Calculations on a layer of SiH adsorbates on the mixed Sc–Si termination of ScSi(010) (axis convention c < a < b) (A = 1.16 nm²) with r2SCAN+rVV10//rev-vdW-DF2 (remark: not checked against measurements) yield a mean formation energy per adsorbate at 0.9 per nm², against SiH$_4$(g) and H$_2$(g) of -0.85 eV, a mean formation energy per adsorbate at 3.4 per nm², against SiH$_4$(g) and H$_2$(g) of -0.62 eV, a mean formation energy per adsorbate at 4.3 per nm², against SiH$_4$(g) and H$_2$(g) of -0.47 eV, a mean formation energy per adsorbate at 6.9 per nm², against SiH$_4$(g) and H$_2$(g) of -0.32 eV, a mean formation energy per adsorbate at 8.6 per nm², against SiH$_4$(g) and H$_2$(g) of -0.27 eV and a mean formation energy per adsorbate at 10.3 per nm², against SiH$_4$(g) and H$_2$(g) of -0.23 eV.
Calculations on a Zn atom (bonded to 4 O; 2.01 Å from the defect) at an O vacancy (charge +2; the missing O was bonded to 2 Ga and 1 Zn; nearest metals Ga at 1.8 Å, Zn at 2.0 Å, Ga at 2.1 Å, Ga at 3.3 Å and Ga at 3.7 Å) in a-InGaZnO$_4$ (low density, 5.53 g/cc) with DFT-r2SCAN (remark: such values missed their lab check; a learned potential made the glass; the sign means little, as η is near 1) yield a nuclear quadrupole coupling constant C_Q of ⁶⁷Zn of 20.1 MHz and an asymmetry η$_Q$ of the quadrupole coupling tensor of 0.94.
Calculations on a silicon monovacancy (V$_{\mathrm{Si}}$) in 4H-SiC in P6$_3$mc (ground-state structure at each charge state q) with DFT-r2SCAN (remark: its two charges lie on unlike sites or axes; not checked against measurements) yield a (2-/-) CTL above the VBM of 1.98 eV, a pressure coefficient of ε(-1/-2) − E$_V$ of 7 meV/GPa and a pressure coefficient of the (-1/-2) transition level relative to the conduction band, as depth below the CBM of -4 meV/GPa.
With DFT-HSE06, we obtain for interstitial O atom in the vicinity of the a-Al$_2$O$_3$/a-InGaZn$_4$O$_7$ interface (site in a-Al$_2$O$_3$ at 2.3 Å from interface no. 2, coordinated by 3 Al in the 0 state and by 3 Al in the -2 state) (remark: one site in one model; shallow levels aren't counted; the defect moves or rebonds away from this site) a stable charge state at the VBM of amorphous InGaZn$_4$O$_7$ of 0.00 e and an equilibrium defect charge in the n-type limit, E$_F$ = E$_C$ of amorphous InGaZn$_4$O$_7$ of -2 e.
Calculations on a B atom (in BCl2; bonded to 2 Cl, and to O of the surface) of the adsorbed product of the step O-H* + BCl3 → O-BCl2* + HCl on amorphous SiO$_2$ surface at a coverage of 4.1 OH per nm² (0.69 nm⁻² coverage) with PBEsol ΔSCF on r2SCAN+rVV10 geometries (remark: not checked against measurements; one small patch, and a learned potential made the glass; the surface is metastable, as it has a lower form; the product may have lower forms) yield a XPS chemical shift of B 1s vs. B bonded to 3 Cl in BCl$_3$(g) of -0.67 eV.
Calculations on a phosphorus interstitial (P$_{\mathrm{i}}$) in YAl$_3$N$_4$ in Cm (ordered phase of the alloy) with DD-RSH-CAM (remark: the guest may have taken a host atom's site; this charge state isn't settled) yield a distance between P and its nearest neighbor N in the +5 charge state of 1.61 Å and a distance between P and its nearest neighbor N in the +4 charge state of 1.61 Å.
Calculations on a two-atom system of uncharged Al and Mn in free space (lowest-energy spin-unrestricted solution found) with scalar-relativistic MP2 (remark: less sure, as one determinant describes the pair poorly; unlike r2SCAN's) yield a N$_α$ − N$_β$ at R = 1.1 Å of 0.00.
Calculations on the reaction Rh(Cp)* + H* → Rh* + CpH* on Rh(211) with optB88-vdW//rev-vdW-DF2 (remark: the same calculation in rev-vdW-DF2 missed its lab check; only an estimate, as no saddle converged) yield a ΔE‡ from the separately adsorbed reactants of 0.88 eV.